Calculated properties

Crystal & Symmetry & Theory & Formation energy [eV per atom] & measured \\
\hline
VIrCoNi & Pmmm & PBEsol & -0.32 & - \\
AgInSe2 & R-3m & r²SCAN & -0.47 & AgInSe2 (I-42d): formation enthalpy -241.8 kJ/mol \\